Simulation summary

compound, space group, case, expt., method, result
spinel MgMn₂O₄, I4₁/amd, element: Mg, -, r2SCAN+U, average Mg binding energy 5.73 eV/atom; average voltage for full Mg extraction 2.87 V; relative volume increase over the lattice with all magnesium extracted 16.5 %; energy above the convex hull of competing phases for the host emptied of all magnesium 67 meV/atom; average deinsertion voltage Vav (100% of Mg removed) 2.87 V
orthorhombic Cs₃Au₃P₂, Cmcm, -, -, r2SCAN+rVV10, crystallographic density Dx 6.80 g/cm3; E_hull (compound itself excluded from the hull) 17 meV/atom; cohesive energy (E_coh) 3.19 eV/atom
cubic La₅Rh₃In₂, I2₁3, -, -, r²SCAN, net spin moment 0.00 Bohr magnetons per atom
monoclinic Ba₂Pt₂In, C2/c, -, -, r²SCAN, crystallographic density Dx 9.37 g/cm3; E_hull (compound itself excluded from the hull) -3 meV/atom; cohesive energy (E_coh) 4.41 eV/atom; density of states at the Fermi level 0.30 per eV per atom
monoclinic LaYBrCl₂, C2/m, -, -, r²SCAN, crystallographic density Dx 4.25 g/cm3; E_hull (compound itself excluded from the hull) 55 meV/atom; cohesive energy (E_coh) 4.44 eV/atom
orthorhombic Rb₂AgTaSe₄, Fddd, -, -, GGA-PBE, crystallographic density Dx 3.37 g/cm3; E_hull (compound itself excluded from the hull) -20 meV/atom; cohesive energy (E_coh) 3.72 eV/atom
monoclinic P₂O₂Cl₂F₂, P2₁/m, -, -, r2SCAN+D4, atomic volume 19.4 Å3/atom
hexagonal FeCl₃, P6₃/mcm, -, "FeCl3 (molysite, R-3): density 2.904 g/cm³", r2SCAN+U+rVV10, crystallographic density Dx 2.79 g/cm3; E_hull (compound itself excluded from the hull) 61 meV/atom
rhombohedral KCdBr₃, R3̄, -, -, r2SCAN+rVV10, net spin moment 0.00 Bohr magnetons per atom
cubic LiCaGdSn, F4̄3m, -, -, r²SCAN, bulk modulus K 43 GPa
IrTeBr, F-43m, -, -, r2SCAN+rVV10, net spin moment 0.00 Bohr magnetons per atom
tetragonal HoOCl, P4/nmm, -, -, r2SCAN+rVV10, crystallographic density Dx 7.38 g/cm3; E_hull (compound itself excluded from the hull) -115 meV/atom